DFT results

Ca3YMg4 (space group P4/mmm) was studied in DFT (r2SCAN), where its field gradient Vzz (Y) equals 3.17 ×10²¹ V/m² and its field gradient's asymmetry (Y) equals 0.00. WNd2O6 (space group C2/c) was studied in DFT (r2SCAN), where its field gradient Vzz (W) equals 28.7 ×10²¹ V/m² and its field gradient's asymmetry (W) equals 0.50. Within DFT (r2SCAN), Ga8PtO8 (space group Fm-3m) is found to have a field gradient Vzz (Pt) of 0.00 ×10²¹ V/m², a field gradient Vzz (O) of 4.32 ×10²¹ V/m², a field gradient's asymmetry (O) of 0.00, a quadrupole coupling size (O) of 2.67 MHz and a highest NQR line (O) of 0.802 MHz. Within DFT (r2SCAN), CaPdPtGa2 (space group P4/nmm) is found to have a field gradient Vzz (Ca) of 1.63 ×10²¹ V/m², a field gradient's asymmetry (Ca) of 0.00, a quadrupole coupling size (Ca) of 1.61 MHz, a highest NQR line (Ca) of 0.346 MHz, a field gradient Vzz (Pd) of 5.05 ×10²¹ V/m² and a field gradient's asymmetry (Pd) of 0.00.